We ran vdW-DF2 on a Sb dopant on a Si site (Sb(Si)) (site 3 of 3) in ordered Ge1.5Si1.5C2 (space group C2) (site fraction 1/15) and found that its N(E) within ~0.4 eV of EF is 0.103 states/eV per atom.
We ran BEEF-vdW on Ba5Bi2P (space group P-1) and found that its N(E) within ~0.4 eV of EF is 0.603 states/eV per atom.
As measured, Fe2O3 (R-3c) has an ordered moment of 4.9 μB (hematite, for Fe, bulk). When Fe2O3 (space group R-3c) is calculated with N12, the N(E) within ~0.4 eV of EF is 0.776 states/eV per atom, the DOS spin polarization near EF is -88.52 % and the largest on-site spin moment is 0.909 μ_B.
When a Ga dopant on a Zn site (Ga(Zn)) in Sc2TiZnN (space group P2/m) (site fraction 1/6) is calculated with PBEsol, the N(E) within ~0.4 eV of EF is 0.566 states/eV per atom.
When In2Al2N3P (space group Pm) is calculated with vdW-DF, the N(E) within ~0.4 eV of EF is 0.049 states/eV per atom.
When TaMoRh3Co3 (space group P-6m2) is calculated with r2SCAN, the N(E) within ~0.4 eV of EF is 0.686 states/eV per atom, the DOS spin polarization near EF is -26.41 % and the largest on-site spin moment is 1.361 μ_B.
We ran HSE06 on Ca2MgAu3Al4 (space group C222) and found that its N(E) within ~0.4 eV of EF is 0.422 states/eV per atom.
We ran PBEsol on a neutral Pt-on-Al antisite defect (Pt(Al)) in PtPd2Al (space group Fmmm) (supercell size: 32 atoms) and found that its N(E) within ~0.4 eV of EF is 0.761 states/eV per atom.
When VNi6Ge6 (space group P6/mmm) is calculated with PBEsol, the N(E) within ~0.4 eV of EF is 0.581 states/eV per atom, the DOS spin polarization near EF is -11.57 %, the Hill shear modulus is 78.75 GPa, the isotropic Young's modulus in the Voigt–Reuss–Hill (VRH) scheme is 204.6 GPa, the C11 is 249.0 GPa and the C12 is 115.5 GPa.
When Nb substituting for Zr in Zr2TiIn (space group P4/mmm) (1 in 16) is calculated with r²SCAN+SOC, the N(E) within ~0.4 eV of EF is 1.055 states/eV per atom.
When HfTa3Nb2N6 (space group P3m1) is calculated with HISS, the N(E) within ~0.4 eV of EF is 0.132 states/eV per atom.
We ran HISS on a Nb dopant on a Ta site (Nb(Ta)) (4-fold site) in Ta5B2Ge (space group Fmmm) (site fraction 1/20) and found that its N(E) within ~0.4 eV of EF is 0.232 states/eV per atom.